{"formula": "TiTaAlC", "sg": "P6_3mc", "xc": "DFT (r2SCAN)", "plasma frequency ω_p [eV]": 3.82, "root mean square (RMS) electron velocity on the Fermi surface [×10⁵ m/s]": 5.08, "figure of merit ρ_0λ [×10⁻¹⁶ Ω m²]": 17.9, "lowest plasma frequency ω_p [eV]": 3.69, "ħω_p (max) [eV]": 3.89, "resistivity × MFP along the best axis [×10⁻¹⁶ Ω m²]": 16.6}
{"formula": "Ti5Ga11", "sg": "P4mm", "xc": "DFT (r2SCAN)", "first-neighbor distance r(Ti–Ga) [angstrom]": 2.70, "closest Ga–Ga contact distance [angstrom]": 2.73}
{"formula": "TiTaMn2", "sg": "P4/mmm", "xc": "DFT (r2SCAN)", "color coordinate L*": 79, "a* coordinate in CIELAB color space": -1, "CIELAB b*": -3, "colour coordinate C* (CIELAB)": 3}
{"formula": "SrAc3Fe4O12", "sg": "Amm2", "xc": "r²SCAN+U", "N_4d(E_F) of Sr in states/(eV·Sr atom)": 0.002, "N_3d(E_F) of Fe in states/(eV·Fe atom)": 0.12, "N_6d(E_F) of Ac in states/(eV·Ac atom)": 0.002, "N_5f(E_F) of Ac in states/(eV·Ac atom)": 0.004, "N_2p(E_F) of O in states/(eV·O atom)": 0.12}
{"formula": "Sr6Zn2In", "sg": "Immm", "xc": "DFT (r2SCAN)", "plasma frequency ω_p [eV]": 1.95, "root mean square (RMS) electron velocity on the Fermi surface [×10⁵ m/s]": 3.04, "figure of merit ρ_0λ [×10⁻¹⁶ Ω m²]": 42.6, "lowest plasma frequency ω_p [eV]": 1.81, "ħω_p (max) [eV]": 2.04, "resistivity × MFP along the best axis [×10⁻¹⁶ Ω m²]": 39.5}
{"formula": "Y6AgAl2", "sg": "Immm", "xc": "DFT (r2SCAN)", "plasma frequency ω_p [eV]": 1.36, "root mean square (RMS) electron velocity on the Fermi surface [×10⁵ m/s]": 1.85, "figure of merit ρ_0λ [×10⁻¹⁶ Ω m²]": 54.1, "lowest plasma frequency ω_p [eV]": 1.08, "ħω_p (max) [eV]": 1.59, "resistivity × MFP along the best axis [×10⁻¹⁶ Ω m²]": 40.4}
{"formula": "HfTiPd14", "sg": "P4/mmm", "xc": "DFT (r2SCAN)", "small-sphere absorption in water over the 400–700 nm range [μm²/μm³]": 13, "small-sphere absorption in water over the 700–1350 nm range [μm²/μm³]": 4.2}
{"formula": "BaFePuO6", "sg": "P-31c", "xc": "r²SCAN+U", "magnetization M [μB/atom]": 0.67}